Crystal, System, Functional, Remark, Result
acid dissociation [VO2(C2H4O2)(H2O)3]⁺(aq) ⇌ [VO(C2H3O2)(OH)2(H2O)](aq) + H2O + H⁺(aq), "ligand, in any protonation state: acetate", ωB97M-V/C-PCM//B3LYP-D4 with no outer waters and a literature proton hydration energy, the same calculation in ωB97M-V/SMD missed its lab check, pKa (25 °C) -10.8
"amorphous HfO2 bearing 6.7 OH per nm², with adsorbed ClF3", "adsorbed without dissociation, 0.84/nm²", RPBE-D3//r²SCAN+rVV10, "not checked against measurements; one small patch, and a learned potential made the glass; at best metastable, as a reacted form is lower in r2SCAN+rVV10", adsorption energy (negative if bound) -1.12 eV
Be-doped zincblende Al0.67Sc0.33N (18.8% cation substitution) with charge-compensating vacancies on 6.25% of the N sites, "relaxed lattice parameters and positions (zero stress), one Al23Sc16Be9N45 SQS, no configurational averaging", DFT-LDA, the same calculation in HSE06 missed its lab check, calculated Eg (counting any defect levels) 1.8 eV
"O atom transfer from adsorbed CH3C(C)O to the Al-terminated RuAl(100) surface, leaving CH3CC*", -, RPBE//rev-vdW-DF2, -, "ETS − EIS, with the adsorbed reactant as initial state 1.50 eV"